## Y₅Sn₃Ge (yttrium tin germanide) in P6₃/mcm, No. 193
r2SCAN results
DOS at the Fermi level (SOC included): 0.49 per eV per atom